DFT results

Task: estimate the vdW-DF2 result for BaRuP (space group No. 129).
Answer: c33 38.52 GPa, c44 6.46 GPa and VRH Poisson's ratio 0.272

Q: What does r²SCAN give for V4Al5 (space group I4/mmm)?
A: The c33 is 198.7 GPa, the c44 is 60.48 GPa, the VRH Poisson's ratio is 0.309, the aggregate compressional wave velocity V_P is 7.235 km s⁻¹, the polycrystalline transverse sound velocity is 3.800 km s⁻¹ and the θ_D from elastic constants is 522.2 K.

Task: estimate the PBEsol result for ordered In₀.₂Al₀.₈As₀.₄Sb₀.₆ (space group No. 160).
Answer: c33 110.4 GPa, c44 25.50 GPa, VRH Poisson's ratio 0.283 and estimated Vickers hardness (empirical correlation) 4.267 GPa

Task: estimate the PBEsol result for Ti₂Au₂C (space group No. 166).
Answer: c33 287.6 GPa, c44 66.76 GPa, VRH Poisson's ratio 0.325, aggregate compressional wave velocity V_P 4.699 km s⁻¹, polycrystalline transverse sound velocity 2.393 km s⁻¹ and θ_D from elastic constants 329.1 K

Task: estimate the PBEsol result for La4Ag3Cu (space group P4/mmm).
Answer: c33 71.04 GPa, c44 24.50 GPa, VRH Poisson's ratio 0.368, aggregate compressional wave velocity V_P 3.243 km s⁻¹, polycrystalline transverse sound velocity 1.484 km s⁻¹ and θ_D from elastic constants 169.1 K

Task: estimate the PBEsol result for RuPt8 (space group I4/mmm).
Answer: c33 387.1 GPa, c44 106.7 GPa, VRH Poisson's ratio 0.363, aggregate compressional wave velocity V_P 4.467 km s⁻¹, polycrystalline transverse sound velocity 2.071 km s⁻¹ and θ_D from elastic constants 282.6 K

Task: estimate the PBEsol result for HfPtGa₆ (space group No. 166).
Answer: c33 108.0 GPa, c44 30.41 GPa and VRH Poisson's ratio 0.299

Task: estimate the PBEsol result for La3PtTe2 (space group I4/mmm).
Answer: c33 139.0 GPa, c44 18.72 GPa, VRH Poisson's ratio 0.313, aggregate compressional wave velocity V_P 3.553 km s⁻¹, polycrystalline transverse sound velocity 1.853 km s⁻¹ and θ_D from elastic constants 196.7 K